First-principles data

[PET-OMat-S (machine-learned potential)] monoclinic Au2BaAs2 (space group P21/m) (remark: without LO-TO splitting): highest optical phonon frequency at Γ = 168 1/cm
[PBEsol] trigonal Al2B2P3N (space group P3m1) (remark: without LO-TO splitting): highest optical phonon frequency at Γ = 736 1/cm
[PET-OMat-S (machine-learned potential)] hexagonal Mg3Ga2NiLu3 (space group P-62m) (remark: without LO-TO splitting): highest optical phonon frequency at Γ = 280 1/cm
[SevenNet-0 (machine-learned potential)] rhombohedral In4AuNi2 (space group R-3m) (remark: without LO-TO splitting): highest optical phonon frequency at Γ = 177 1/cm
[PBEsol] Sc2GeO5 (space group C2/c), -2% uniaxial strain along [010] (remark: without LO-TO splitting): highest optical phonon frequency at Γ = 836 1/cm
[PET-OMat-S+D3(BJ) (machine-learned potential)] trigonal Sn2Hf2S5Se3 (space group P3m1) (remark: without LO-TO splitting): highest optical phonon frequency at Γ = 345 1/cm
[PET-OMat-S (machine-learned potential)] cubic SnFe2Zr (space group Fm-3m) (remark: without LO-TO splitting): highest optical phonon frequency at Γ = 227 1/cm
[LDA] PuSi2 (space group P6/mmm) (remark: not the ground state; without LO-TO splitting): highest optical phonon frequency at Γ = 458 1/cm
[PET-MAD-S 1.6 (machine-learned potential)] monoclinic SnAg2SbBi2 (space group Cm) (remark: doubtful: it relaxed to a cell whose proportions differ from the given one's by over 8%; without LO-TO splitting): highest optical phonon frequency at Γ = 130 1/cm
[BLYP] rhombohedral InZnPTe (space group R3m) (remark: without LO-TO splitting): highest optical phonon frequency at Γ = 289 1/cm
[HSE06] orthorhombic Ir2BC3 (space group Fmm2) (remark: without LO-TO splitting): highest optical phonon frequency at Γ = 1341 1/cm
[PET-OMat-S (machine-learned potential)] WAu4 (space group R-3m) (remark: without LO-TO splitting): highest optical phonon frequency at Γ = 163 1/cm